Formula & Space group & Case & Functional & Result \\
\hline
CuSnBi & F-43m, No. 216 & under an applied pressure of 3 GPa & GGA-PBEsol & lowest zone-centre optic mode frequency (negative when imaginary) 98.84 cm-1 \\
Sc3Pd2Cu & P4/mmm, No. 123 & - & r²SCAN & e-ph resistivity at 300 K (I ∥ ab) 13.78 micro-ohm cm; phonon resistivity ρph parallel to c at T = 300 K 21.23 micro-ohm cm; electron-phonon coupling constant λ 0.412; electron MFP at 300 K 6.524 nm \\
HfAlSi & P-62m, No. 189 & - & AM05 & density of states within about 0.2 eV of the Fermi energy 0.612 states/eV per atom \\
CaMnSi2O6 & R-3, No. 148 & under uniaxial strain of -3% in the [11-20] direction & LDA & largest single-site spin moment (m_max) 4.550 Bohr magnetons \\
ordered YInSe1.5S1.5 & Cm, No. 8 & - & LDA & conduction-band effective mass 0.18 m₀ \\
In5As4Sb & R3m & - & GFN1-xTB (tight binding) & cell volume per atom 29.4 Å3/atom \\
Mg4IrAgSn2 & P-6m2, No. 187 & - & rVV10 & cell volume per atom 21.0 Å3/atom \\
Tl3In2Cl2Br3 & Cm, No. 8 & +1.2% biaxial strain parallel to (001) & GGA-PBEsol & strain energy 0.669 meV per atom; half-trace of the in-plane stress tensor (compression negative) 0.268 GPa \\